A neutral In vacancy (next to 4 P) in In6P5As in C222, No. 21 (24-atom simulation cell) was studied in PBEsol (remark: doubtful), where its net spin magnetisation per cell equals 0.434 μB and its maximum local spin moment equals 0.039 μB.
Within PBEsol, a sheet of Zr2TiSnS8 is found to have an electron affinity χ of 5.69 eV.
A (010) slab of HfTiN2 in Pmmn, No. 59 (8.8 Å slab) was studied in PW91, where its electron work function equals 2.41 eV.
Within MACE-MPA-0 (machine-learned potential), Cl substituting for Se in Sn2S3Se in P2/m (1 in 4) (remark: doubtful: it includes the strain energy of another functional's geometry) is found to have a substitutional energy of -0.88 eV.
Within PBE, a Sb-for-S substitution in a sheet of InS (5.56% Sb-doped) (remark: doubtful) is found to have an ionisation energy of 6.04 eV.
Within MACE-MPA-0 (machine-learned potential), Lu4AlGa3O12 in R3, No. 146 is found to have a mean atomic volume of 11.6 Å³ per atom.
The (010) surface of AuCuSb in Pmm2 (6.3 Å film) was studied in r2SCAN+SOC (remark: doubtful: it includes the strain energy of another functional's geometry), where its surface formation energy equals 0.67 J/m2.
Within r2SCAN, a (110) slab of AlN in F-43m, No. 216 (7.7 Å slab) is found to have an electron affinity χ of 2.86 eV. As measured, AlN (wurtzite, P63mc) has an electron affinity of 1.9 eV (298 K).